{"formula": "amorphous InGaZnO4 of low density (5.24 g/cm³)", "case": "O atom (neighbours Ga at 1.86 Å (which has 4 O), Ga at 1.87 Å (3 O), Ga at 2.04 Å (4 O); 2.04 Å from the defect) at an O vacancy holding one H (charge 0; as H on metal; the missing O was bonded to 2 Ga and 1 Zn; nearest metals Ga at 1.7 Å, Zn at 2.0 Å, Ga at 2.3 Å, Zn at 3.0 Å and Zn at 3.4 Å)", "xc": "r2SCAN", "remark": "not checked against measurements; a learned potential made the glass; it may ionize in a larger cell; this form is never the stable one in HSE06", "¹⁷O isotropic hyperfine coupling constant [MHz]": -50.9, "smallest-magnitude ¹⁷O A-tensor principal component [MHz]": -38.1, "¹⁷O HFC tensor principal value of intermediate magnitude [MHz]": -38.4, "largest-magnitude principal component of the oxygen-17 hyperfine interaction [MHz]": -76.4}